Formula; System; Functional; Remark; Result
otherwise H-covered Si(001)-2×1; reaction SiCl4(g) → SiCl3* + Cl* (dissociative adsorption) at the two atoms of one dimer (bare Si and bare Si), 2.36 nm² cell; HSE06-D3(BJ)//r²SCAN+rVV10; r2SCAN+rVV10 missed its lab check on barriers; "activation energy with respect to the adsorbed reactant 0.30 eV; relative energy of the transition state (zero = separated reactants) -0.25 eV; activation energy of the reverse reaction 2.61 eV; energetic span δE, max(Ej − Ei) with state j after state i 0.30 eV"
methylated amorphous SiO2 (a model of SiOCH), with 2.8 Si-CH3 and 1.4 OH per nm², carrying the product of O-H* + Ru(EtCp)(dmpd) → O-Ru(EtCp)* + Hdmpd; reaction Ru(EtCp)* + H2 → RuH* + EtCpH, in-plane cell area 1.45 nm²; r²SCAN+rVV10; "not checked against measurements; from a constrained structure, not a true saddle; one patch of a glass that a learned potential made; the precursor's own reaction is doubtful; the slab may have a lower form"; "energy barrier with respect to the adsorbed state 0.78 eV; ΔETS (vs. separated reactants) 0.26 eV"